Computed values

formula  case  method  remark  ¹¹⁵In quadrupolar coupling constant C_Q [MHz]  asymmetry η$_{Q}$ of the quadrupole coupling tensor
melt-quenched amorphous InGaZnO$_{4}$ (quench rate 3 K/ps)  In atom (bonded to 6 O; 3.36 Å from the defect) at interstitial H (charge -1; as H on metal; nearest metals Zn at 1.6 Å, In at 1.8 Å, In at 3.4 Å, In at 3.4 Å and Zn at 3.4 Å)  r²SCAN  such values missed their lab check, which had only other elements; a learned potential made the glass; usually not the lowest form at this charge; includes a lasting rearrangement of the glass; the sign means little, as η is near 1  -209  0.92